crystal  symmetry  system  method  remark  result
wurtzite aluminum nitride  P63mc  B substitutional on Al next to a N monovacancy (B_Al–V_N), net spin 1 μB at charge -2 and 0 μB at charge -3, in a metastable form at charge -2  HSE06  it has rearranged away from the named sites; one charge is never the lowest (negative U); the same atoms are lower as another defect; such energies were too low in their lab check  E_opt (vertical), electron photoionization to the conduction band from charge -3 1.55 eV; vertical PL energy, valence band hole captured by the defect at q = -3 4.05 eV
one-layer-thick 2D WS2  -  recoil ejection of S from the surface, kick 50° from the outward normal at a random open azimuth to the S atom, which has 3 S-W bonds to the surface and is outermost, 1.39 nm² cell at 0 K  r²SCAN+rVV10 on r²SCAN geometries  not checked against measurements  ΔE for removal of neutral S to infinity (all atoms frozen) 6.49 eV
an O vacancy with added H near the interface of Al2O3 on In-terminated InAs(001)  -  0.4 Å into the amorphous Al2O3 from interface 1, the upper cation-terminated (001) face of InAs against Al2O3  HISS  one site in one model; one charge is only metastable; includes a wider rearrangement of the stack; the same calculation in HSE06 missed its lab check  +1/0 trap level above the InAs valence band edge 1.38 eV; +1/-1 trap level above the InAs valence band edge 1.33 eV
metathesis reaction ReF6 + SiH2Cl2 → ReHF5 + SiHCl2F in the gas phase  -  -  transition-state theory with Eckart tunneling on PBE0-D3(BJ)//ωB97X-D3(BJ)  not checked against measurements; strong spin-orbit coupling is left out  log₁₀[k_∞(100 °C)/(cm³ molec⁻¹ s⁻¹)] -25.6; log₁₀[k_∞(200 °C)/(cm³ molec⁻¹ s⁻¹)] -23.3; log₁₀[k_∞(300 °C)/(cm³ molec⁻¹ s⁻¹)] -21.8; log₁₀[k_∞(400 °C)/(cm³ molec⁻¹ s⁻¹)] -20.7
gas-phase reaction Ru(C2H5)Cp(CO)2 + Si(OH)(OSiH3)3 → Ru(OSi(OSiH3)3)Cp(CO)2 + C2H6  -  second reactant: a molecular model of a lone silanol; surface modeled: silica  r²SCAN-D4//ωB97X-D3(BJ)  not checked against measurements  ΔH_r(T = 298 K) -20.0 kJ mol⁻¹
Ir(CH2CHCH2)(CO)3 adsorbed on Ir(211) precovered with 7.7 NH per nm²  -  1.82 nm² cell  RPBE//rev-vdW-DF2  the same calculation in rev-vdW-DF2 missed its lab check on clean surfaces; an adsorbed state may be short-lived; it may split as it lands  chemisorption or physisorption energy (negative if bound) -0.19 eV; change in E_ads with respect to the pristine surface (positive = less strongly bound) 1.53 eV
cyclo[C(CH2CH3)(SiI3)CHCHCHCH]* decomposition to adsorbed ethylcyclopentadienyl and SiI3* over Co/Si-terminated CoSi2(110)  -  -  harmonic transition-state theory on RPBE//rev-vdW-DF2  -  log10(k_rev/s⁻¹) at 300 °C, per site at unit coverages -8.9; base-10 logarithm of the reactive sticking coefficient at 300 °C -19.7
dissociation of adsorbed SiH2I2 into adsorbed SiH2I and I on Co/Si-terminated CoSi(100) at a preadsorbed Si coverage of 13.7 nm⁻²  -  1.17 nm² cell  harmonic transition-state theory on RPBE//rev-vdW-DF2  the reactant is unbound in this method, so this means little  log10 of the rate constant of the forward reaction in s⁻¹ at 200 °C 7.0; log10 of the rate constant of the forward reaction in s⁻¹ at 300 °C 7.9; log10 of the rate constant of the forward reaction in s⁻¹ at 400 °C 8.5
ZrCp(NMe2)3 adsorbed on bare θ-TaN(0001), ending in Ta  -  coverage 1.12 per nm², intact  vdW-DF2  the same calculation in r2SCAN+rVV10 missed its lab check; partly dissociated, with a bond stretched by over 18%; the surface is metastable, as it has a lower form; at best metastable, as a reacted form is lower in r2SCAN+rVV10  E_slab+ads − E_slab − E_ads,free -2.24 eV
titanium monosilicide  Pnma  randomly distributed Si vacancies, 6.2 per 100 lattice sites, or 12% of the Si sites, begun with parallel moments, atoms at rest, averaged over directions, two spin channels in parallel  PBEsol + Kubo-Greenwood  spin mixing could raise it; may be somewhat high, as the method gives the perfect crystal a resistivity too; the host has few or slow carriers, so it may be off severalfold; relaxed without spin  ρ_0 158 micro-ohm cm; concentration-normalised residual resistivity of the defects 25 μΩ cm per % of sites
α-cristobalite SiO2(101) at a surface fluorine density of 4.9 nm⁻²  -  ligand transfer F* + PCl3 → Cl* + PFCl2, which hands Cl to a top Si atom (originally bonded to 3 O and 1 F), 1.63 nm² cell  RPBE//r²SCAN+rVV10  not checked against measurements  initial-state adsorption energy E_ads (negative values indicate binding) 0.24 eV; energy change of reaction, separated reactants to products after desorption 0.29 eV; reaction energy to the adsorbed products, referenced to the separated reactants, excluding desorption 0.45 eV; energy to desorb the gaseous product -0.16 eV
Nb_2/ZrN(100) (clean surface)  -  lowest form found, unreacted with the surface  PBEsol  the same calculation in r2SCAN+rVV10 missed its lab check  cluster binding energy per atom vs. separated adatoms on the surface (positive = bound) 1.15 eV; dissociation energy for loss of one atom as an isolated adatom 2.29 eV; E_form per atom (vs. bulk metal) 2.00 eV
amorphous In-Ga-Zn-O (In:Ga:Zn = 2:1:1)  -  O atom (bonded to 1 In, 1 Ga and 2 Zn; 3.08 Å from the defect) at an O vacancy with one H 2.9 Å away (charge -1; as H on metal; the missing O was bonded to 2 In, 1 Ga and 1 Zn; the metals nearest to the vacant site are Ga at 1.6 Å, In at 1.9 Å, Zn at 2.3 Å, In at 2.3 Å and Zn at 3.0 Å)  LAK on r²SCAN geometries  such values missed their lab check; a learned potential made the glass; it may ionize in a larger cell; metals trap two of the electrons, and in HSE06 such forms are almost never as stable as charge +1  C_Q(¹⁷O) 2.48 MHz
dissociation step AlH2(N(CH3)3)(ad) → AlH2(ad) + N(CH3)3(ad) on the Al-terminated NiAl(100) slab  -  -  harmonic transition-state theory on r²SCAN+rVV10//rev-vdW-DF2  the same calculation in rev-vdW-DF2 missed its lab check on barriers; only an estimate, as no saddle converged  log10 of the rate constant of the forward reaction in s⁻¹ at 200 °C 2.5; log10 of the rate constant of the forward reaction in s⁻¹ at 300 °C 4.4; log10 of the rate constant of the forward reaction in s⁻¹ at 400 °C 5.8; log10(k_rev/s⁻¹) at 300 °C, per site at unit coverages 5.2
pristine tungsten (110) substrate  -  C atom (bonded to 3 H and N; one of 8 alike) of intact adsorbed Zr(NMe2)4, coverage 0.88 per nm²  RPBE ΔSCF on r²SCAN+rVV10 geometries  not checked against measurements; at best metastable, as a reacted form is lower  core-level C 1s binding-energy shift (relative to C bonded to 3 H and N in gaseous Zr(NMe2)4, a mean over 8 such atoms, after adding the adsorbate-free surface's work function) -0.64 eV
C on O's site in a stack of monoclinic HfO2(010) between Mo(110) electrodes  -  9.8 Å from the electrode's outer plane at interface 1, in the monoclinic HfO2, at a site bonded to 3 Hf, 9.4×10¹³ per cm²  HSE06  one site in one model  stable charge state for E_F at the electrode Fermi level -2 e; number of electrons the electrode gains from the defect, from Bader analysis -0.55; nearest-neighbor distance of the C atom, to Hf 2.010 Å; Bader charge of the C atom -1.85 e
one rhenium atom on an unsupported 1H-WS2 monolayer with two neighbouring columns of sulfur removed  -  -  RPBE on r²SCAN+rVV10 geometries  not checked against measurements; a trap on the path costs more to leave; leaving the opening costs more  out-of-plane migration barrier through the layer from the landing site 1.63 eV
m-hafnia  -  Sr substitutional on Hf next to the Li interstitial (Sr_Hf–Li_i), net spin 0 μB at charge +1 and 1 μB at charge 0  HSE06  one charge is never the lowest (negative U); the host also self-traps holes; such energies were too low in their lab check  vertical optical transition energy for hole ionization at q = +1 5.58 eV
indium zinc oxide (amorphous, 1 In per 2 Zn)  -  O atom (bonded to 1 In and 3 Zn; 2.44 Å from the defect) at interstitial H (charge +1; as a hydroxyl; nearest metals Zn at 2.3 Å, Zn at 2.5 Å, Zn at 2.5 Å, In at 2.6 Å and Zn at 2.7 Å)  r2SCAN  not checked against measurements; a learned potential made the glass; without the cell's charged background, about 0.2 eV higher per unit of positive charge; with the core hole its sign may differ  initial-state O 1s core-level binding energy shift relative to the O average in the defect-free film -0.28 eV; initial-state ΔBE(O 1s) vs. the same atom without the defect -0.21 eV
uncovered Cu(110) surface  -  reaction ZnEt2 → ZnEt* + Et* (dissociative adsorption), 1.08 nm² cell  r²SCAN+rVV10  -  ZPE contribution to the surface reaction barrier E_a, referenced to the adsorbed reactant -0.03 eV; zero-point energy correction to the transition-state energy relative to the separated reactants -0.05 eV; zero-point vibrational contribution to ΔE_ads in the pre-reaction state -0.03 eV; change in the product's energy relative to the separated reactants on including ZPE -0.03 eV
clean (100) surface of silicon with p(2×2) ordering of buckled dimers  -  N atom (in C12H29N3Ta; bonded to 2 C and Ta; one of 2 alike) of reacted Ta(NtBu)(NEt2)3 (split into C12H29N3Ta (on Si) and C4H10N (on Si)), coverage 0.42 per nm²  r²SCAN ΔSCF on r²SCAN+rVV10 geometries  not checked against measurements; other products may be lower  shift in N 1s binding energy relative to N bonded to 2 C and Ta in gaseous TBTDET 0.83 eV; initial-state part of the N 1s shift (relative to N bonded to 2 C and Ta in gaseous Ta(NtBu)(NEt2)3) 2.38 eV; final-state (screening) part of the N 1s shift (relative to N bonded to 2 C and Ta in gaseous Ta(NtBu)(NEt2)3) -1.55 eV
cassiterite (stannic oxide)  -  Ca substitutional on Sn (Ca_Sn), charge 0, spin 1, about C2v symmetry, nucleus: O with 2 Sn at 2.13 to 2.14 Å and 1 Ca at 2.38 Å, with the most spin, mean of 2 alike  HSE06  -  site-projected net spin of p character (PAW sphere) 0.714 electrons
amorphous In-Ga-Zn-O (In:Ga:Zn = 1:4:1)  -  O atom (bonded to 1 In and 2 Ga; 3.45 Å from the defect) at interstitial H (charge +1; as a hydroxyl; nearest metals Ga at 2.4 Å, Ga at 2.4 Å, Ga at 2.7 Å, In at 3.1 Å and Ga at 3.1 Å)  r2SCAN  such values missed their lab check; a learned potential made the glass  C_Q(¹⁷O) 5.47 MHz; EFG tensor asymmetry 0.31
Rh  Fm-3m  Bi on Rh's site at the 1/2⟨110⟩ edge dislocation, Burgers vector 1/2⟨110⟩, line along ⟨112⟩, glide plane (111), one defect per 9.3 Å of line  PBEsol  -  Bi nearest-neighbour distance in bulk 2.74 Å; Löwdin charge of Bi in the bulk 0.09 e
a-In2O3  -  In atom (bonded to 5 O; to 6 O without the defect; 2.13 Å from the defect) at an O vacancy (charge +2; the missing O was bonded to 3 In; nearest metals In at 2.1 Å, In at 2.2 Å, In at 2.5 Å, In at 3.4 Å and In at 3.8 Å)  r2SCAN  such values missed their lab check, which had only other elements; a learned potential made the glass  ¹¹⁵In quadrupolar coupling constant C_Q 190 MHz; EFG tensor asymmetry 0.49
amorphous In-Ga-Zn-O (In:Ga:Zn = 1:1:4)  -  Zn atom (neighbours O at 1.87, 1.88 and 1.96 Å; nearest metal Zn at 2.86 Å; 2.35 Å from the defect) at an O vacancy (charge +2; the missing O was bonded to 1 Ga and 2 Zn; nearest metals Zn at 2.1 Å, Zn at 2.3 Å, Ga at 2.9 Å, Zn at 3.1 Å and Zn at 3.2 Å)  HSE06 ΔSCF on r²SCAN geometries  not checked against measurements; a learned potential made the glass; without the cell's charged background, about 0.2 eV higher per unit of positive charge  Zn 2p core-level shift (CLS) from the mean Zn binding energy in the pristine film 0.75 eV
N at the coincidence interface of Ir(111) with β-Si3N4(0001)  -  one solute atom per 1.60 nm², matched at 25:3 surface cells, rotated by 30°, Si3N4 strained by 3.2% and 3.2%  PBEsol  the same calculation in r2SCAN missed its lab check; an idealized interface, with no sites tried inside the Si3N4; may include a gain of the host's own; the fracture surfaces are metastable  solute-induced change in the work of separation per solute atom in the Rice-Wang model, solute on the Ir side after fracture (negative = embrittling) -0.28 eV
RuH2(PF3)4* → RuH2(PF3)3* + PF3* on Ru(0001) precovered with 7.5 O atoms/nm²  -  1.59 nm² cell  harmonic transition-state theory on optB88-vdW//rev-vdW-DF2  the same calculation in rev-vdW-DF2 missed its lab check on clean surfaces' barriers; an earlier saddle may be higher; may be too fast, as any rise to the separated fragments isn't counted; further bonds break past the saddle  decadic logarithm of the reactive sticking coefficient at 300 °C in the absence of blocking by the layer -0.1
amorphous In-Ga oxide (In:Ga = 1:1)  -  nearest metal to an H on metal at an O vacancy holding one H (charge -1; with two electrons trapped on metals)  LAK on r²SCAN geometries  such values missed their lab check, which had only other elements; a learned potential made the glass; most sites may ionize in a larger cell; some sites aren't minima in HSE06; most sites are probably less stable than at charge +1  absolute value of C_Q(¹¹⁵In), averaged over 12 In-occupied sites 273 MHz; ¹¹⁵In nuclear quadrupole coupling constant C_Q (absolute value, minimum over 12 indium sites) 112 MHz; largest ¹¹⁵In NMR quadrupolar coupling magnitude C_Q among 12 sites where the atom in question is indium 437 MHz; ¹¹⁵In C_Q magnitude std. dev. (1σ, 12 In sites) 100 MHz; mean magnitude of the nuclear quadrupole coupling constant C_Q of ¹¹⁵In over the 9 sites bonded to 4 O and 1 H 297 MHz; mean magnitude of the nuclear quadrupole coupling constant C_Q of ¹¹⁵In over the 3 sites bonded to 5 O and 1 H 199 MHz
polar o-phase (Pca21) Hf0.5Zr0.5O2 (111) layer between two grounded Pt (111) contacts  -  6 cation planes thick, ordered alloy, fcc Pt strained to fit the film, abrupt single-domain model, polarization counted from cubic fluorite, with 1/2 O added and 1/2 H added for each outermost cation at its top interface, polarized away from the top interface  RPBE on r²SCAN+rVV10 geometries  not checked against measurements; an electrode reconstructed  electric field in the film perpendicular to the interfaces (positive in the polarisation direction) -3.5 MV/cm
β-gallium(III) oxide  -  Ir substitutional on Ga (Ir_Ga), charge +1, spin 1/2, on the Ga site with 6 O at a mean 2.00 Å, about Cs symmetry, nucleus: Ir with 6 O at 1.95 to 2.04 Å, part of the defect and with the most spin  DD-PBE0 on HSE06 geometries  transition-metal guests' couplings missed their lab check; much of the isotropic part may be the PAW potential's error; the PAW potential made test molecules' isotropic parts too large; the orbital term is left out, and may be large; the isotropic part lacks core polarization  isotropic ¹⁹³Ir hyperfine coupling a -77.8 MHz
V_O+H near the 4H-SiC(0001)/Al2O3 interface  -  0.8 Å into the amorphous Al2O3 from interface 1, the Si face, (0001), of 4H-SiC against Al2O3  r2SCAN  one site in one model; a lower structure may be missing; not checked against measurements  hydrogen binding energy referenced to the isolated atom (ε_F = E_VBM of 4H-SiC, positive if favorable) 3.22 eV